Computed values

Calculations on the step in which surface-bound Al(CH3CH(CH2)CH3)3 and RuCl2(CO)3 react to leave Al(CH3CH(CH2)CH3)3Cl and RuCl(CO)3 bound to the (110) face of RuAl terminated by aluminum and ruthenium with r2SCAN+rVV10//rev-vdW-DF2 (remark: this method puts whole depositions too far uphill; the slab's lower magnetic state isn't used) yield a reaction energy (each species adsorbed separately) of 0.22 eV. Calculations on the ligand transfer F* + SiH4 → H* + SiH3F, which hands H to a top Hf atom (originally bonded to 5 F and 3 O) on fluorinated m-HfO$_2$($\bar{1}$11), F areal density 18.3 × 10¹⁴ cm⁻² (1.31 nm² slab cell) with rev-vdW-DF2//r2SCAN+rVV10 (remark: not checked against measurements; the product has a lower form; the starting site has a lower form; the surface is metastable, as it has a lower form) yield a reaction energy (from the separated reactants to the separated products) of 1.06 eV and a desorption energy of the gaseous product of 0.23 eV. With HSE06-D3(BJ)//r2SCAN+rVV10, we obtain for the reaction N-Zr(NH2)(NMe2)2* + NH3 → N-Zr(NH2)2(NMe2)* + HNMe2 (co-reactant's ligand exchange; following N-H* + Zr(NMe2)4 → N-Zr(NMe2)3* + HNMe2 and then N-Zr(NMe2)3* + NH3 → N-Zr(NH2)(NMe2)2* + HNMe2; the grafted Zr is bonded to one NH and one NH2 of the surface) on β-Si$_3$N$_4$(0001) terminated with 6.0 NH$_2$ and 6.0 NH groups per nm² (A$_{cell}$ = 1.50 nm²) (remark: not checked against measurements) a reaction energy (from the separated reactants to the separated products) of 0.33 eV, a reaction energy (from the separated reactants to the separated products, at the best site found) of 0.20 eV, a reaction energy (from the separated reactants to the adsorbed products, before desorption) of -0.48 eV and a desorption energy of the gaseous product of 0.81 eV. Calculations on the etch step (*Si)2(*SiCl)CCl → the surface without it + CCl2(g) (CCl2 leaving, with its neighbour's Cl; C in place of the reacting Si atom) on Si(100)-(2×1), with one Cl on each dimer atom (1.18 nm² cell) with r2SCAN+rVV10 (remark: this method missed its lab check on desorption; for the first to leave a perfect terrace; other bonds change too) yield a reaction energy (to the separated products) of 7.42 eV. Calculations on the reaction O-H* + O-SiH2I* → (O)2SiH2* + HI (later ligand exchange; following O-H* + SiH2I2 → O-SiH2I* + HI; the grafted Si is bonded to one O of the surface) on amorphous InGaZnO$_4$ surface bearing 6.9 OH groups per nm² (in-plane supercell area 1.16 nm²) with ωB97M-V//r2SCAN+rVV10 (remark: not checked against measurements; one patch of a glass that a learned potential made) yield a reaction energy (to the separated products) of 0.35 eV, a reaction energy (to the adsorbed products, before desorption) of -0.08 eV and a desorption energy of the gaseous product of 0.42 eV. Calculations on the reaction H2* → 2 H* on Co/Si-terminated CoSi(100) precovered with 13.7 Si per nm² (1.17 nm² cell) with rev-vdW-DF2 (remark: not checked against measurements) yield a reaction energy (each species adsorbed separately) of -0.92 eV. With rev-vdW-DF2, we obtain for the bond-breaking step HCHO* → CH$_2$* + O* on chlorine-precovered molybdenum (110), 8.9 Cl nm⁻² (slab cell with a surface area of 1.12 nm²) (remark: not checked against measurements; the layer rearranges into a higher form than its reference, and a lower one may exist) a reaction energy (each species adsorbed separately) of -1.38 eV. Calculations on the reaction CH3* + H* → CH4(g) (recombinative desorption) at the two atoms of one dimer (Ge-CH3 and Sn-H) on Cl-terminated Ge(001)-(2×1) except at the reaction site (in-plane supercell area 2.56 nm²) with r2SCAN+rVV10 (remark: not checked against measurements; the surface rearranged as it relaxed) yield a reaction energy (to the separated products) of 0.72 eV, a reaction energy (to the adsorbed products, before desorption) of 0.46 eV and a desorption energy of the gaseous product of 0.26 eV. With optB88-vdW//rev-vdW-DF2, we obtain for the reaction HCl* → Cl* + H* on Si-terminated TaSi2(10-12) precovered with 5.2 Cl per nm² (1.53 nm² cell) (remark: not checked against measurements) a reaction energy (each species adsorbed separately) of -1.24 eV. Calculations on the reaction Si3H8* → SiH3SiH2* + SiH3* on Si-terminated NbSi2(10-12) precovered with 3.9 N(CH3)2 per nm² (1.53 nm² cell) with rev-vdW-DF2 (remark: not checked against measurements; an adsorbed state may be short-lived; it may split as it lands; the surface itself rearranges; the layer rearranges into a higher form than its reference, and a lower one may exist) yield a reaction energy (each species adsorbed separately) of -0.97 eV. Calculations on the reaction SiI3* → SiI2* + I* on Mo/Si-terminated tetragonal MoSi2(110) with rev-vdW-DF2 (remark: not checked against measurements) yield a reaction energy (each species adsorbed separately) of -0.27 eV. With RPBE//rev-vdW-DF2, we obtain for the reaction BN(C(CH3)(NCH3))(CH3)* → Me-amd* + B* on Co(0001) (Me-amd: N,N'-dimethylacetamidinate) (remark: not checked against measurements) a reaction energy (each species adsorbed separately) of 1.65 eV.